Simulation summary

ordered PdAl₀.₅In₁.₅ (space group Pn3̄m); TPSS (remark: doubtful: it includes the strain energy of another functional's geometry); energy of mixing from PdAl2 and PdIn2 in the Fm-3m structure 52.24 meV/atom